Computed values

Formula; Space group; Method; Remark; ΔE_f [eV/atom]
In7PAs6; R3; WC; doubtful: it includes the strain energy of another functional's geometry; -0.20
EuO8W2Zn; P2/c; PBE+U; -; -2.39
HfO6Pb2Ti; Amm2; revTPSS; doubtful: it includes the strain energy of another functional's geometry; -2.44
Hf3N5Zr2; Immm; PET-OMAD-S (machine-learned potential); -; -1.96